According to RPBE ΔSCF on r2SCAN+rVV10 geometries, an I atom (bonded to 2 Ru of the surface) of reacted SiH2I2 (split into SiH (on Ru), H (on Ru), I (on Ru) and I (on Al and Ru)) on clean (110) surface of RuAl (1.00 nm⁻² coverage) (remark: not checked against measurements; other products may be lower) has a core-level I 3d5/2 binding-energy shift (relative to I bonded to Si in gaseous SiH2I2, after adding the adsorbate-free surface's work function) of -2.34 eV. According to ωB97M-V//ωB97X-D3(BJ), the gas-phase reaction TiI2⁻ → TiI + I⁻ (remark: not checked against measurements; a ground state's spin is unsure) has a dissociation energy at 0 K of 2.27 eV. At the optB88-vdW//r2SCAN+rVV10 level, the reaction N-H* + HfI4 → N-HfI3* + HI at a full inhibitor layer of acetylacetone (enol) (bound by Hacac + NH2* → C5H7O2* + NH3; 3.4 per nm²) on a-Si3N4 surface bearing 4.3 NH2 groups and 4.3 NH groups per nm² (slab cell with a surface area of 1.16 nm²) (remark: not checked against measurements; from a constrained structure, not a true saddle; its edge-sharing tetrahedra may be unusually reactive; one patch of a glass that a learned potential made; other bonds change too; the slab has a lower form) shows a transition-state energy (relative to the separated reactants) of 4.04 eV, an activation barrier (from the adsorbed state) of 5.61 eV and a shift of the transition-state energy by the inhibitor (inhibited less uninhibited surface, each at its best site) of 5.37 eV. At the HSE06 + Boltzmann transport with a constant mean free path level, NbPSe (Immm, no. 71) (r2SCAN-optimized geometry with lattice parameters a < b < c) (remark: the same calculation in r2SCAN missed its lab check; so anisotropic that a polycrystal's value can lie far from the mean) shows an apparent carrier density from the size of the mean Hall coefficient at 295 K of 1.12 ×10²² cm⁻³ and a Hall mobility at 295 K per nm of mean free path of 1.85 cm²/(V s). At the r2SCAN+rVV10 level, the reaction ZnEt* → Zn* + Et* (further dissociation; following ZnEt2 → ZnEt* + Et*; the grafted Zn is bonded to three Mo of the surface) on bare Mo(110) (1.12 nm² cell) (remark: not checked against measurements) shows a reaction energy of -0.48 eV and a reaction energy (to the product, at the best site found) of -0.63 eV. At the CCSD(T)//ωB97X-D3(BJ) level, the gas-phase dissociative ionization e⁻ + HfCl3(SMe) → HfCl2(SMe)⁺ (rearranged) + Cl + 2 e⁻ (remark: not checked against measurements) shows a thermochemical threshold energy at 0 K of 12.48 eV. According to DFT (LDA), polar orthorhombic (Pca21) HfO2 with La on 3.12% of the cation sites, Gd on 3.12% of the cation sites and compensating vacancies on 1.56% of the O sites (stress-free, one quasi-random Hf30LaGdO63 cell, uniform polarization reversal with oxygen crossing the cation planes, through Pbcm) (remark: the same calculation in r2SCAN+rVV10 missed its lab check; real films switch at far lower fields) has an intrinsic coercive field from the path's steepest slope (forward) of 18.7 MV/cm and an intrinsic coercive field from the path's steepest slope (backward) of 19.1 MV/cm. At the HSE06-D3//r2SCAN+rVV10 level, hexafluoroacetylacetone (enol) adsorbed on bare rutile TiO2(110) (intact molecule, surface coverage 0.87 nm^-2) (remark: not checked against measurements; depends on the slab's thickness; at best metastable, as a reacted form is lower in r2SCAN+rVV10) shows an adsorption energy (negative if bound) of -1.75 eV. According to harmonic transition-state theory on r2SCAN+rVV10//rev-vdW-DF2, the reaction Ru(tmm)(CO)3* + O* → Ru(CH2C(CH)CH2)(CO)3* + OH* on Ru(0001) (tmm: trimethylenemethane) (remark: the same calculation in rev-vdW-DF2 missed its lab check on barriers; a ligand is bound by another atom than usual) has a log10 of the backward rate constant in s⁻¹ (300 °C, per site at unit coverages) of -2.4. At the rev-vdW-DF2 level, an ordered monolayer of the amine C18H39N (R-NH2 → RNH2*, R = octadecyl) on bare W(110) surface (4.04 molecules/nm², 2 per cell) shows a number of gauche bonds in the tails of 0 per cell, a mean number of bonds to the surface of 1 per molecule and a mean bond length from the molecule's N to the surface's W of 2.31 Å. According to DD-RSH-CAM, a Ge atom occupying an As lattice site (Ge_As) in ordered In0.75Al0.25As (P-43m, no. 215) (ordered alloy) has a distance from the Ge atom to its nearest neighbour, Al (charge 0) of 2.47 Å and a displacement of the Ge atom from the lattice site (charge 0) of 0.11 Å. According to HSE06-D3(BJ)//r2SCAN+rVV10, the etch step (*Si)2SiCl2 + H(g) → (*Si)SiHCl2 + *Si• (H• breaking the Si-Si back bond; once the site has reacted with 1 Cl2) on silicon (100)-(2×1) with a single chlorine on each dimer atom (A = 1.18 nm² per surface cell) (remark: not checked against measurements; includes the strain of a crowded layer) has an adsorption energy before reaction (negative if bound) of -0.02 eV and a reaction energy (from the separated reactants to the product) of -2.27 eV.